Calculated properties

compound & space group & method & remark & incompressibility [GPa] \\
\hline
GaAl3SbPAs2 & Amm2, #38 & LC-ωPBE & - & 86 \\
CaPdCuZn & R3m, #160 & PET-OMat-S (machine-learned potential) & - & 46 \\
CaIr2Al9 & P6/mmm, #191 & DFT-PBEsol & - & 88 \\
TaMoSi & Pnma, #62 & SevenNet-l3i5 (machine-learned potential) & - & 210 \\
Zr6AlCrO2 & Amm2, #38 & PET-OMat-S (machine-learned potential) & - & 115 \\
ZnHg2Te3 & Cmc21, #36 & Stillinger-Weber (force field) & - & 45 \\
GaB2As3 & Cm, #8 & DFT (r2SCAN) & - & 111 \\
La3Cu & P4/mmm & SevenNet-l3i5 (machine-learned potential) & doubtful: it relaxed to a cell whose proportions differ from the given one's by over 8% & 35 \\
Zr6FeAs2 & P-62m, #189 & DFT-PBEsol & - & 135 \\
KCdSbCl6 & P312, #149 & DFT-PBEsol & - & 15 \\
Zr2Pd2AlSb & I-42d, #122 & SevenNet-l3i5 (machine-learned potential) & - & 126 \\
Ni5PtAl2 & I4/mmm, #139 & EAM (force field) & - & 127 \\
BaMgAgGa & R3m & DFT-PBEsol & - & 36 \\
Sc2PN & P4/mmm, #123 & DFT (r2SCAN) & - & 131 \\
CsCaSbBr6 & P312, #149 & MACE-MPA-0 (machine-learned potential) & - & 10 \\
Hg5S2Te3 & I-4m2 & DFT (LDA) & - & 53 \\